DFT results

## K2NiF4-type RuBa2O4
DFT-r2SCAN results
optical transmission window width above the lowest-energy plasmon: 0.83 eV
hyperbolic bandwidth: 0.89 eV
chroma C*: 7
lightness in CIE L*a*b* colour space: 52
CIELAB red–green component: -7
CIELAB b*: 0.0